Within LAK on r²SCAN geometries, a Zn atom (bonded to 3 O; to 4 O without the defect; 2.19 Å from the defect) at an O vacancy holding one H (charge -1; as H on metal; the missing O was bonded to 5 Zn; nearest metals Zn at 1.8 Å, Zn at 1.9 Å, Zn at 2.1 Å, Zn at 2.2 Å and Zn at 2.3 Å) in amorphous In-Zn oxide (In:Zn = 1:2) (remark: such values missed their lab check; a learned potential made the glass; it may ionize in a larger cell; metals trap two of the electrons, and in HSE06 such forms are almost never as stable as charge +1) is found to have a ⁶⁷Zn quadrupole coupling constant (C_Q) of 40.4 MHz.